Simulation summary

crystal  system  theory  result
first intermediate in the aqueous cleavage of the Zr-O bond of Zr(OH)₃-OZr(OH)₃ (a cluster model of ZrO₂) by H₂O₂ (keeping its O-O bond)  3 further explicit waters, etchant at 1 mol/L, a path on which the metal first binds the new group; at this point: with the bond whole and a new group other than water on the metal  ωB97M-V/SMD//B3LYP-D4  Zr-O Wiberg bond order (bond to the leaving group) 0.41
transition state 2 for aqueous-phase rupture of the Zr–O bond by F⁻ in a Zr(OH)₃-OZr(OH)₃ cluster representing ZrO₂  no further explicit waters, etchant at 1 mol/L, a path on which the metal first binds the new group; at this point: Zr-O breaks  ωB97M-V/SMD//B3LYP-D4  Zr-O Wiberg bond order (bond to the leaving group) 0.08; intrinsic atomic orbital charge on the central Zr 1.85 e; intrinsic atomic orbital charge on the leaving O -0.92 e
first intermediate in the aqueous cleavage of the Zr-O bond of Zr(OH)F₂-OZr(OH)₃ (a cluster model of ZrO₂) by HF with H₃O⁺  3 further explicit waters, etchant at 1 mol/L, its parts already together, a path on which the metal first binds the new group; at this point: with the bond whole and a new group other than water on the metal  ωB97M-V/SMD//B3LYP-D4  Zr-O Wiberg bond order (bond to the leaving group) 0.94; intrinsic atomic orbital charge on the central Zr 1.84 e; intrinsic atomic orbital charge on the leaving O -0.78 e